With r2SCAN, we obtain for an O vacancy with added H and F near the interface of amorphous HfO2 on amorphous InGaZn4O7 (0.2 Å into the amorphous HfO2 from interface 1) (remark: one site in one model; one charge is only metastable; includes a wider rearrangement of the stack; the same calculation in HSE06 missed its lab check) a transition level above valence band of amorphous InGaZn4O7 (+2/0) of 2.87 eV.